{"formula": "K2AuBr2Cl2", "sg": "Cmmm", "case": "-1% biaxial strain in the (001) plane", "xc": "HSE06 hybrid DFT", "remark": "without LO-TO splitting", "maximum zone-center phonon frequency (no LO-TO splitting) [cm-1]": 268}
{"formula": "Ag2TlPO4", "sg": "I-42m", "case": "on the lattice of Na2TlPO4", "xc": "r2SCAN meta-GGA", "lowest Γ-point phonon frequency excluding acoustic modes (imaginary reported as negative) [cm-1]": -45.31}
{"formula": "BaInSnH", "sg": "P3m1", "xc": "HSE06 hybrid DFT", "unit-cell edge length a [Å]": 4.769, "unit-cell edge length c [Å]": 5.434, "volumetric mass density [g/cm^3]": 5.770, "mean nearest-neighbour (NN) spacing [Å]": 2.374, "average distance between Ba and its 3 nearest neighbours [Å]": 2.787}
{"formula": "Ni4Zn3Al", "sg": "I4/mmm", "xc": "HSE06 hybrid DFT", "V/N [Å³ per atom]": 11.8}